Simulation summary

compound & symmetry & system & theory & remark & energy relative to the P3m1 ordering with 60% unlike pairs [meV/atom] \\
\hline
PtSSe & P3m1 & P3m1 ordered phase, 20% dissimilar pairs & r²SCAN & doubtful: it includes the strain energy of another functional's geometry & 0.757 \\